In2Ga2Al2P3N3 (Pmm2) by r2SCAN → DOS within ~0.4 eV of EF 0.065 states/eV per atom, alloy formation enthalpy from the Pmm2 parent compounds InGaAlN3 and InGaAlP3 229.5 meV atom⁻¹
Sr2FeNiO6 (#225) by PBEsol+DMFT → largest paramagnetic-state d-shell local moment at long times 3.229 μB, maximum short-time (τ = 0) d-shell moment 3.449 μB
RuIrPd(11-20) (#156), 6.8 Å film by LDA → DOS within ~0.2 eV of EF 1.393 states/eV per atom
NpFe2Si2 (#139) by PBEsol → formation enthalpy -0.40 eV atom⁻¹
AlB2-type ScB2 (#191), substitutional gallium on the scandium site, 12.5% Ga by r2SCAN → DOS within ~0.4 eV of EF 0.275 states/eV per atom
Pb2SSe (#141) by HSE06 → average volume per atom 28.0 Å³ per atom
HfTi2Fe3IrRh2Ga3 (#8) by PBEsol → DOS within ~0.4 eV of EF 0.306 states/eV per atom, alloy formation enthalpy from the Imm2 parent compounds HfTi2Fe3Rh3Ga3 and HfTi2Fe3Ir3Ga3 -1.305 meV atom⁻¹
TlMnAsI6 (#149) by PBEsol → Debye temperature from elastic constants 113.1 K
ferroelectric LiNbO3 (#161), substitutional gadolinium on the niobium site, 1 in 8 by PBEsol+U+SOC → net μ_spin per cell 5.002 μB, maximum local spin moment 6.741 μB, largest orbital moment magnitude on any atom 0.006 μB
Zr3Sn(111) (#221), 7.6 Å film by PBEsol → calculated band gap 0.00 eV [observed: bulk Zr3Sn (A15, Pm-3n): band gap = 0 eV (a metal, no gap)]
HfTiNi2Si8 (#1) by rMS-RPBEl → DOS within ~0.4 eV of EF 0.379 states/eV per atom
Ti3PtC2 (#194), neutral titanium vacancy (3-fold site), 48-atom cell by r2SCAN → DOS within ~0.4 eV of EF 0.493 states/eV per atom
BaScCuTe3 (P21/m), (010) surface, 8.5 Å film by r2SCAN → electron affinity (EA) 3.26 eV
CsRbHCl(11-20) (#160), 9.1 Å film by TASK (remark: doubtful: the result may have an error that comes from the set-up or the analysis) → calculated lowest direct bandgap 3.688 eV
Sc2CoRh3Sn2 (#69) by HSE06 → isotropic aggregate VS 2.742 km s⁻¹, Debye temperature from elastic constants 362.9 K
In2Ga2PAs3 (#115), neutral indium vacancy, 32-atom cell, from the pure elements by PBEsol → defect formation energy 3.28 eV
CaAuGa (C2/m), (001) surface, 10.7 Å film by HSEsol → vacuum work function 3.02 eV
CuZn2P2O8(001) (#2), 12.3 Å film by PBEsol → electron affinity (EA) 6.37 eV
Pb5SSe2Te2 (Immm), (001) surface, 11.0 Å film by r2SCAN → E_surf 0.53 J/m^2
HgZn2S3(010) (#43), 11.7 Å film by MACE-MPA-0+D3(BJ) (machine-learned potential) → E_surf 0.51 J/m^2
Bi2Sb4STe8 (#8), 2D sheet, 1 layer by HSE06+D3 → electron affinity (EA) 4.28 eV
Ag3PS3 (R3c) by MACE-MPA-0 (machine-learned potential) (remark: doubtful: it relaxed to a cell whose proportions differ from the given one's by over 8%) → formation enthalpy -0.10 eV atom⁻¹
Al3BP2As2 (#25), neutral phosphorus-on-boron antisite, 72-atom cell, from the pure elements by MACE-MPA-0+D3(BJ) (machine-learned potential) → defect formation energy -0.04 eV
PuOBr (#129) by r2SCAN → magnetic moment 1.67 μB/atom
Hf3Ta3Zr2V (#146) by PBEsol → reflectance (589 nm) 57.80 %, refractive index at 589 nm 2.484, refractive index at 193 nm 1.163, extinction coefficient k at 193 nm 2.571
Sc4InAlN6 (#156) by OFR2 → calculated largest gap near EF 0.750 eV, calculated highest occupied to lowest unoccupied eigenvalue gap 0.750 eV
Al3GaTeSeS2 (Cm) by r²SCAN+D3(BJ) → average volume per atom 24.6 Å³ per atom
Mo2SeTe3 (#12) by r²SCAN+rVV10 → average interlayer distance d 7.004 Å
MnAsSe4 (C2/m) by rVV10 → DOS within ~0.2 eV of EF 0.367 states/eV per atom, spin polarization around the Fermi energy 18.20 %, maximum local spin moment 2.778 μB
MgLa2RhO6(010) (#14), 11.2 Å film by PBEsol+DMFT → calculated band gap 0.00 eV
Sc3PdAg3O8 (C2/m), neutral Sc-on-Ag antisite (site 2 of 2), 30-atom cell, from the pure elements by HSE06 (remark: doubtful: it includes the strain energy of another functional's geometry) → defect formation energy -5.84 eV
Ti2TaSb (#131), substitutional niobium on the tantalum site, 1 in 8 by HSE03 → DOS within ~0.4 eV of EF 1.098 states/eV per atom